Computed values

Compound & Symmetry & Case & Method & Remark & Anisotropic component (A∥ − A$_{iso}$)/2 of the ⁹¹Zr hyperfine tensor [MHz] \\
\hline
monoclinic zirconium oxide & P2$_{1}$/c & vanadium replacing zirconium, charge -2, spin 3/2, about C1 symmetry, nucleus: Zr with 7 O at 2.03 to 2.28 Å, 3.14 Å from the atom with the most spin & PBEsol on HSE06 geometries & hardly checked against measurements for such a metal; the isotropic part lacks core polarization & -0.23 \\
2H-aluminium nitride & - & nearest-neighbor Zn$_\text{Al}$–Zr$_\text{Al}$ pair, charge -1, spin 1/2, about Cs symmetry, nucleus: Zr with 5 N at 1.99 to 2.70 Å, part of the defect and with the most spin & r2SCAN on HSE06 geometries & hardly checked against measurements for such a metal; the orbital term is left out, and may be large; the isotropic part lacks core polarization; in a test radical the isotropic part was over 25% off the all-electron value & 17.2 \\